First-principles data

We ran PET-OMAD-S (machine-learned potential) on Al4P3As (Cm) (remark: without LO-TO splitting) and found that its highest zone-center phonon is 428 cm-1.

We ran EAM (force field) on AgAl (Pmmn) (-1.2% (010) biaxial strain) (remark: doubtful: it relaxed to a cell whose proportions differ from the given one's by over 8%; without LO-TO splitting) and found that its highest zone-center phonon is 263 cm-1.

When TiSiO4 (F-43m) is calculated with LAK (remark: without LO-TO splitting), the highest zone-center phonon is 1098 cm-1.

We ran PET-OMat-S (machine-learned potential) on an isolated sheet of Al2SeS (ε_biax = +1% in plane) (remark: without LO-TO splitting) and found that its highest zone-center phonon is 451 cm-1.

When TiSnS4 (I-4) ([001] axis strained uniaxially by -3%) is calculated with LDA (remark: without LO-TO splitting), the highest zone-center phonon is 435 cm-1.

We ran SevenNet-l3i5+D3(BJ) (machine-learned potential) on Cd2SnGeO6 (R3) (remark: without LO-TO splitting) and found that its highest zone-center phonon is 695 cm-1.

When NaLaSn2O6 (I-42m) is calculated with SevenNet-l3i5+D3(BJ) (machine-learned potential) (remark: without LO-TO splitting), the highest zone-center phonon is 742 cm-1.

When Nb7CrN8 (P-3m1) is calculated with SevenNet-l3i5 (machine-learned potential) (remark: without LO-TO splitting), the highest zone-center phonon is 649 cm-1.